First-principles data

Calculations on polar orthorhombic (space group No. 29) HfO$_{2}$ co-substituted with Gd (6.25% of cation sites) and Sc (6.25% of cation sites) plus compensating O-site vacancies (3.12% of O sites) (stress-free, single Hf$_{28}$Gd$_{2}$Sc$_{2}$O$_{62}$ special quasirandom structure, collective polarization reversal through the Pbcm intermediate with oxygen crossing the cation planes) with GGA-PBEsol (remark: the same calculation in r2SCAN+rVV10 missed its lab check; real films switch at far lower fields) yield a forward intrinsic coercive field (maximum-slope estimate from the switching path) of 20.2 MV/cm and an intrinsic E$_{c}$ from the steepest slope of the path (backward) of 21.7 MV/cm.
With r²SCAN, we obtain for wurtzite AlN doped with 16.7% La on the cation sites (cell relaxed to zero stress, single Al$_{40}$La$_{8}$N$_{48}$ SQS, all units switched together via the layered hexagonal phase) (remark: the same calculation in r2SCAN+rVV10 missed its lab check; real films switch at far lower fields) a forward intrinsic coercive field (maximum-slope estimate from the switching path) of 41.8 MV/cm and an intrinsic E$_{c}$ from the steepest slope of the path (backward) of 36.9 MV/cm.
With LDA, we obtain for barium-doped ZrO$_{2}$ in the polar Pca2_1 phase, Ba on 3.12% of cation sites with compensating V_O on 1.56% of O sites (Zr$_{31}$BaO$_{63}$ SQS (one configuration), (111) film strained biaxially by -1%, collective polarization reversal with role reversal of polar and spacer layers) (remark: the same calculation in r2SCAN+rVV10 missed its lab check; real films switch at far lower fields) a forward intrinsic coercive field (maximum-slope estimate from the switching path) of 8.7 MV/cm and an intrinsic E$_{c}$ from the steepest slope of the path (backward) of 4.6 MV/cm.
Calculations on scandium-doped Hf$_{0.5}$Zr$_{0.5}$O$_{2}$ in the polar Pca2_1 phase, Sc on 6.25% of cation sites with compensating V_O on 1.56% of O sites (biaxially strained (-2%) (111) film, single Hf$_{15}$Zr$_{15}$Sc$_{2}$O$_{63}$ SQS, coherent polarization reversal, O-crossing path through Pbcm (cation planes traversed)) with r²SCAN+rVV10 (remark: this method missed its lab check; real films switch at far lower fields) yield a forward intrinsic coercive field (maximum-slope estimate from the switching path) of 16.1 MV/cm and an intrinsic E$_{c}$ from the steepest slope of the path (backward) of 15.5 MV/cm.
With r²SCAN, we obtain for ZrO$_{2}$ in the polar orthorhombic Pca2_1 structure with Ge replacing 6.25% of the cations, the dopants filling adjacent (001) cation planes of the polar phase in turn (mechanically free Zr$_{30}$Ge$_{2}$O$_{64}$ cell, single-domain switching by way of Pbcm, oxygen traversing the cation layers) (remark: the same calculation in r2SCAN+rVV10 missed its lab check; real films switch at far lower fields) a forward intrinsic coercive field (maximum-slope estimate from the switching path) of 17.3 MV/cm and an intrinsic E$_{c}$ from the steepest slope of the path (backward) of 17.4 MV/cm.
With r²SCAN, we obtain for polar o-ZrO$_{2}$ with 6.25% of the cations replaced by Ce (biaxially strained (-2%) (001) film, single Zr$_{30}$Ce$_{2}$O$_{64}$ SQS, coherent polarization reversal, O-crossing path through Pbcm (cation planes traversed)) (remark: the same calculation in r2SCAN+rVV10 missed its lab check; real films switch at far lower fields) a forward intrinsic coercive field (maximum-slope estimate from the switching path) of 16.1 MV/cm and an intrinsic E$_{c}$ from the steepest slope of the path (backward) of 16.0 MV/cm.
Calculations on polar o-Hf$_{0.5}$Zr$_{0.5}$O$_{2}$ with 18.8% of the cations replaced by Sn (at zero stress, one Hf$_{13}$Zr$_{13}$Sn$_{6}$O$_{64}$ SQS realization, spatially uniform switching, roles of polar and spacer layers exchanged) with GGA-PBEsol (remark: the same calculation in r2SCAN+rVV10 missed its lab check; real films switch at far lower fields) yield a forward intrinsic coercive field (maximum-slope estimate from the switching path) of 7.2 MV/cm and an intrinsic E$_{c}$ from the steepest slope of the path (backward) of 8.2 MV/cm.
With GGA-PBEsol, we obtain for neodymium-doped ZrO$_{2}$ in the polar Pca2_1 phase, Nd on 6.25% of cation sites with compensating V_O on 1.56% of O sites (zero external stress, single Zr$_{30}$Nd$_{2}$O$_{63}$ SQS cell, concerted ferroelectric switching via tetragonal geometry) (remark: the same calculation in r2SCAN+rVV10 missed its lab check; real films switch at far lower fields) a forward intrinsic coercive field (maximum-slope estimate from the switching path) of 8.3 MV/cm and an intrinsic E$_{c}$ from the steepest slope of the path (backward) of 4.4 MV/cm.
Calculations on polar orthorhombic (space group No. 29) ZrO$_{2}$ co-substituted with Y (6.25% of cation sites) and Ce (3.12% of cation sites) plus compensating O-site vacancies (1.56% of O sites) (zero external stress, single Zr$_{29}$Y$_{2}$CeO$_{63}$ SQS cell, concerted ferroelectric switching via tetragonal geometry) with r²SCAN (remark: the same calculation in r2SCAN+rVV10 missed its lab check; real films switch at far lower fields) yield a forward intrinsic coercive field (maximum-slope estimate from the switching path) of 7.3 MV/cm and an intrinsic E$_{c}$ from the steepest slope of the path (backward) of 3.6 MV/cm.
Calculations on La,F-codoped polar orthorhombic Hf$_{0.5}$Zr$_{0.5}$O$_{2}$ (Pca2₁) with La on 6.25% of cation sites and F on 3.12% of anion sites (stress-free, single Hf$_{15}$Zr$_{15}$La$_{2}$O$_{62}$F$_{2}$ special quasirandom structure, collective polarization reversal through the Pbcm intermediate with oxygen crossing the cation planes) with r²SCAN (remark: the same calculation in r2SCAN+rVV10 missed its lab check; real films switch at far lower fields) yield a forward intrinsic coercive field (maximum-slope estimate from the switching path) of 16.4 MV/cm and an intrinsic E$_{c}$ from the steepest slope of the path (backward) of 15.7 MV/cm.
Calculations on wurtzite AlN doped with 16.7% Gd on the cation sites (cell relaxed to zero stress, single Al$_{40}$Gd$_{8}$N$_{48}$ SQS, all units switched together via the layered hexagonal phase) with r²SCAN (remark: the same calculation in r2SCAN+rVV10 missed its lab check; real films switch at far lower fields) yield a forward intrinsic coercive field (maximum-slope estimate from the switching path) of 34.0 MV/cm and an intrinsic E$_{c}$ from the steepest slope of the path (backward) of 32.8 MV/cm.
With r²SCAN+rVV10, we obtain for polar orthorhombic (Pca2_1) ZrO$_{2}$, Mo on 6.25% of cation sites, compensating cation vacancies on 3.12% of cation sites (stress-free, single Zr$_{29}$Mo$_{2}$O$_{64}$ special quasirandom structure, collective polarization reversal through the Pbcm intermediate with oxygen crossing the cation planes) (remark: this method missed its lab check; real films switch at far lower fields) a forward intrinsic coercive field (maximum-slope estimate from the switching path) of 14.8 MV/cm and an intrinsic E$_{c}$ from the steepest slope of the path (backward) of 18.9 MV/cm.
With GGA-PBEsol, we obtain for magnesium-doped ZrO$_{2}$ in the polar Pca2_1 phase, Mg on 3.12% of cation sites with compensating V_O on 1.56% of O sites (zero external stress, single Zr$_{31}$MgO$_{63}$ SQS cell, concerted ferroelectric switching via tetragonal geometry) (remark: the same calculation in r2SCAN+rVV10 missed its lab check; real films switch at far lower fields) a forward intrinsic coercive field (maximum-slope estimate from the switching path) of 8.6 MV/cm and an intrinsic E$_{c}$ from the steepest slope of the path (backward) of 7.1 MV/cm.
With r²SCAN+rVV10, we obtain for wurtzite AlN doped with 8.33% Gd on the cation sites (Al$_{44}$Gd$_{4}$N$_{48}$ SQS (one configuration), (0001) film strained biaxially by -2%, homogeneous +P to -P or reverse switching through the layered hexagonal structure) (remark: this method missed its lab check; real films switch at far lower fields) a forward intrinsic coercive field (maximum-slope estimate from the switching path) of 46.3 MV/cm and an intrinsic E$_{c}$ from the steepest slope of the path (backward) of 46.2 MV/cm.
With LDA, we obtain for HfO$_{2}$:(Lu,Ta) in the polar Pca2₁ phase, on 3.12% and 3.12% of cation sites respectively (stress-free, single Hf$_{30}$LuTaO$_{64}$ special quasirandom structure, collective polarization reversal through the Pbcm intermediate with oxygen crossing the cation planes) (remark: the same calculation in r2SCAN+rVV10 missed its lab check; real films switch at far lower fields) a forward intrinsic coercive field (maximum-slope estimate from the switching path) of 20.1 MV/cm and an intrinsic E$_{c}$ from the steepest slope of the path (backward) of 21.4 MV/cm.
Calculations on wurtzite GaN doped with 25% Er on the cation sites (cell relaxed to zero stress, single Ga$_{36}$Er$_{12}$N$_{48}$ SQS, all units switched together via the layered hexagonal phase) with r²SCAN (remark: the same calculation in r2SCAN+rVV10 missed its lab check; real films switch at far lower fields) yield a forward intrinsic coercive field (maximum-slope estimate from the switching path) of 28.6 MV/cm and an intrinsic E$_{c}$ from the steepest slope of the path (backward) of 26.8 MV/cm.